DFT results

GGA-PBEsol run on A15 Ta3Si [Pm-3n] finished: density of states within about 0.2 eV of the Fermi level = 1.069 states/eV per atom
r2SCAN meta-GGA run on TaWC2 [P4/mmm] finished: density of states within about 0.2 eV of the Fermi level = 0.387 states/eV per atom, mean Fermi velocity = 8.600 10⁵ m/s